{"compound": "MnFe5Al4", "space_group": "P4/mmm", "method": "SevenNet-l3i5 (machine-learned potential)", "elastic constant C44 [GPa]": 121.6, "Poisson's ratio (Hill average)": 0.299, "longitudinal speed of sound in a polycrystal [km/s]": 6.791, "transverse speed of sound in a polycrystal [km/s]": 3.638, "elastic Debye temperature [K]": 531.0}
{"compound": "hafnium vanadium oxide Hf3V2O10", "space_group": "No. 166", "method": "PET-OMat-S (machine-learned potential)", "elastic constant C44 [GPa]": 172.8, "Poisson's ratio (Hill average)": 0.301, "longitudinal speed of sound in a polycrystal [km/s]": 6.803, "transverse speed of sound in a polycrystal [km/s]": 3.629, "elastic Debye temperature [K]": 555.5}
{"compound": "Cu5SnPb", "space_group": "P4/mmm", "method": "PET-OMat-S (machine-learned potential)", "elastic constant C44 [GPa]": 22.53, "Poisson's ratio (Hill average)": 0.404}
{"compound": "In7GaAs5Sb3", "space_group": "No. 160", "method": "PET-MAD-S 1.6 (machine-learned potential)", "elastic constant C44 [GPa]": 21.11, "Poisson's ratio (Hill average)": 0.297, "Vickers hardness (empirical estimate) [GPa]": 3.605, "longitudinal speed of sound in a polycrystal [km/s]": 3.848, "transverse speed of sound in a polycrystal [km/s]": 2.069, "elastic Debye temperature [K]": 221.3}
{"compound": "Mg3Al2Se6", "space_group": "R3", "method": "PET-OMAD-S (machine-learned potential)", "elastic constant C44 [GPa]": 14.67, "Poisson's ratio (Hill average)": 0.293, "longitudinal speed of sound in a polycrystal [km/s]": 3.861, "transverse speed of sound in a polycrystal [km/s]": 2.090, "elastic Debye temperature [K]": 234.2}
{"compound": "In2Ga5PSb6", "space_group": "No. 160", "method": "PET-OMAD-S (machine-learned potential)", "elastic constant C44 [GPa]": 21.01, "Poisson's ratio (Hill average)": 0.291, "Vickers hardness (empirical estimate) [GPa]": 3.471, "longitudinal speed of sound in a polycrystal [km/s]": 3.770, "transverse speed of sound in a polycrystal [km/s]": 2.045, "elastic Debye temperature [K]": 221.3}
{"compound": "rubidium iron bromide Rb2FeBr5", "space_group": "No. 107", "method": "PET-OMat-S (machine-learned potential)", "remark": "not the ground state", "elastic constant C44 [GPa]": 4.81, "Poisson's ratio (Hill average)": 0.359, "longitudinal speed of sound in a polycrystal [km/s]": 1.974, "transverse speed of sound in a polycrystal [km/s]": 0.926, "elastic Debye temperature [K]": 91.89}
{"compound": "barium bismuth sulfide Ba3Bi2S7", "space_group": "No. 139", "method": "MACE-MPA-0 (machine-learned potential)", "elastic constant C44 [GPa]": 10.09, "Poisson's ratio (Hill average)": 0.315, "longitudinal speed of sound in a polycrystal [km/s]": 3.446, "transverse speed of sound in a polycrystal [km/s]": 1.790, "elastic Debye temperature [K]": 191.1}
{"compound": "zirconium hafnium silicide ZrHfSi", "space_group": "No. 139", "method": "PET-OMat-S (machine-learned potential)", "elastic constant C44 [GPa]": 63.08, "Poisson's ratio (Hill average)": 0.301, "longitudinal speed of sound in a polycrystal [km/s]": 4.762, "transverse speed of sound in a polycrystal [km/s]": 2.541, "elastic Debye temperature [K]": 314.4}
{"compound": "Ti-Ag compound Ti2Ag5", "space_group": "No. 166", "method": "EAM (force field)", "elastic constant C44 [GPa]": 25.31, "Poisson's ratio (Hill average)": 0.363, "longitudinal speed of sound in a polycrystal [km/s]": 4.005, "transverse speed of sound in a polycrystal [km/s]": 1.859, "elastic Debye temperature [K]": 240.5}
{"compound": "InAsS4", "space_group": "No. 82", "method": "PET-OMat-S (machine-learned potential)", "elastic constant C44 [GPa]": 7.77, "Poisson's ratio (Hill average)": 0.282, "longitudinal speed of sound in a polycrystal [km/s]": 2.614, "transverse speed of sound in a polycrystal [km/s]": 1.440, "elastic Debye temperature [K]": 157.2}
{"compound": "Co-Ni compound CoNi5", "space_group": "No. 189", "method": "MEAM (force field)", "elastic constant C44 [GPa]": 77.09, "Poisson's ratio (Hill average)": 0.292, "longitudinal speed of sound in a polycrystal [km/s]": 5.981, "transverse speed of sound in a polycrystal [km/s]": 3.243, "elastic Debye temperature [K]": 484.6}
{"compound": "Ag2CuAl4", "space_group": "R3m", "method": "EAM (force field)", "remark": "doubtful: it relaxed to a cell whose proportions differ from the given one's by over 8%", "elastic constant C44 [GPa]": 27.79, "Poisson's ratio (Hill average)": 0.360, "longitudinal speed of sound in a polycrystal [km/s]": 5.125, "transverse speed of sound in a polycrystal [km/s]": 2.397, "elastic Debye temperature [K]": 318.5}
{"compound": "Mg2Zn2S3Te", "space_group": "No. 160", "system": "on the lattice of Mg2Cd2S3Te", "method": "PBEsol", "elastic constant C44 [GPa]": 15.80, "Poisson's ratio (Hill average)": 0.250, "longitudinal speed of sound in a polycrystal [km/s]": 4.225, "transverse speed of sound in a polycrystal [km/s]": 2.438, "elastic Debye temperature [K]": 271.6}
{"compound": "Mn-Co compound MnCo2", "space_group": "No. 227", "system": "on the lattice of TiCo2", "method": "r2SCAN", "elastic constant C44 [GPa]": 72.58, "largest spin moment on one atom [μB]": 3.730, "Poisson's ratio (Hill average)": 0.399, "longitudinal speed of sound in a polycrystal [km/s]": 5.473, "transverse speed of sound in a polycrystal [km/s]": 2.245, "elastic Debye temperature [K]": 331.6}
{"compound": "Nb-Cd compound Nb4Cd3", "space_group": "No. 139", "method": "PET-OMat-S (machine-learned potential)", "elastic constant C44 [GPa]": 45.66, "Poisson's ratio (Hill average)": 0.343}